DFT results

An O atom (bonded to 2 In, 1 Ga and 1 Zn; 3.26 Å from the defect) at an O vacancy (charge +2; the missing O was bonded to 1 In, 1 Ga and 1 Zn; nearest metals Zn at 2.3 Å, In at 2.6 Å, Ga at 2.7 Å, Zn at 3.2 Å and In at 3.4 Å) in amorphous InGaZnO4 was studied in DFT-r2SCAN (remark: such values missed their lab check; a learned potential made the glass), where its ¹⁷O C_Q equals -1.38 MHz and its EFG tensor asymmetry equals 0.10.